Calculated properties

Compound & Case & Theory & Remark & Result \\
\hline
thermal ALD of CuAl2 on Al/Cu-terminated θ-CuAl2(101) from Cu(dmap)2, then Al(N(CH3)2)3, then H2 & doses: 10 Pa for 2 s then 100 Pa for 10 s then 100 Pa for 10 s, with 5 s purges, dmap: 1-dimethylamino-2-propoxide & a mean-field microkinetic model on r2SCAN+rVV10//rev-vdW-DF2 (worse than guessing on published processes) & this model missed its lab check; the precursor already loosens a ligand as it lands; the model has no sink for the precursor's carbon, so any that stays limits growth; saturation is unsure, as dense layers rebuild the surface; self-limited growth, off the film's composition, with solid C favoured; not yet steady & net Al growth per cycle (100 °C) 0.00 atoms/nm²; net Cu growth per cycle (100 °C) 0.21 atoms/nm² \\
TaF$_{5}$/Al(CH$_{3}$)$_{2}$Cl/H$_{2}$ thermal ALD of Al$_{3}$Ta (dosed in that order) on Al-terminated Al$_{3}$Ta(110) & doses: 10 Pa for 2 s then 100 Pa for 10 s then 100 Pa for 10 s, with 5 s purges & a mean-field microkinetic model on RPBE//rev-vdW-DF2 (worse than guessing on published processes) & this model missed its lab check; saturation is unsure, as dense layers rebuild the surface; the cycles deposit an excess of the co-reactant's metal, off the film's composition, with solid C favoured; the amount may depend on the film's assumed reach; the co-reactant alone keeps depositing its own metal; not yet steady & net Al growth per cycle (400 °C) 83 atoms/nm²; net Ta growth per cycle (400 °C) 6.6 atoms/nm² \\